Calculated properties

Calculations on MgMnIn4S8 (magnesium manganese indium sulfide) [R3m, No. 160] with PBEsol yield an E_f of -0.7 eV per atom.
With rSCAN, we obtain for Cs2LiMnH6 (cesium lithium manganese hydride) [P-3m1, No. 164] an E_f of -0.3 eV per atom.
With r2SCAN, we obtain for Ag5Al intermetallic [Cmmm, No. 65] an E_f of 0.0 eV per atom.
With MACE-MPA-0 (machine-learned potential), we obtain for ScCo2Zn [Cmcm] an E_f of -0.2 eV per atom.